We ran DFT (PBEsol) on Ga$_{6}$NPSb$_{4}$ in Pmm2, no. 25 and found that its density of electronic states g(E) within roughly 0.4 eV on either side of the Fermi level is 0.114 states/eV per atom and its highest phonon frequency at q = 0 for the cell used in the calculation is 564.1 cm⁻¹. We ran TPSS on yttrium dicarbide in Fmmm, no. 69 and found that its density of electronic states g(E) within roughly 0.4 eV on either side of the Fermi level is 0.266 states/eV per atom. When Ru$_{4}$Al$_{3}$Ge in Im-3m, no. 229 is calculated with vdW-DF3-opt1, the density of electronic states g(E) within roughly 0.4 eV on either side of the Fermi level is 0.634 states/eV per atom, the highest phonon frequency at q = 0 for the cell used in the calculation is 357.2 cm⁻¹ and the mixing enthalpy with respect to Pm-3m RuAl and Pm-3m RuGe is -37.58 meV atom⁻¹. When Nb$_{4}$Rh$_{4}$Sn$_{3}$Sb in P-43m, no. 215 (+1% biaxial strain in the (111) plane) is calculated with DFT-LDA, the density of electronic states g(E) within roughly 0.4 eV on either side of the Fermi level is 0.891 states/eV per atom. We ran revTPSS on rock-salt ScN in Fm-3m and found that its density of electronic states g(E) within roughly 0.4 eV on either side of the Fermi level is 0.037 states/eV per atom. When MgYAgAu in I4/mmm is calculated with DFT (PBEsol), the density of electronic states g(E) within roughly 0.4 eV on either side of the Fermi level is 0.563 states/eV per atom, the highest phonon frequency at q = 0 for the cell used in the calculation is 228.8 cm⁻¹ and the mixing enthalpy with respect to P4/mmm MgYAu$_{2}$ and P4/mmm MgYAg$_{2}$ is -9.740 meV atom⁻¹. We ran r²SCAN+SOC on SrCa3Ag6In2 in R3m and found that its density of electronic states g(E) within roughly 0.4 eV on either side of the Fermi level is 0.470 states/eV per atom. We ran WC on Ni$_{5}$Sb in Cmmm, no. 65 and found that its density of electronic states g(E) within roughly 0.4 eV on either side of the Fermi level is 1.329 states/eV per atom.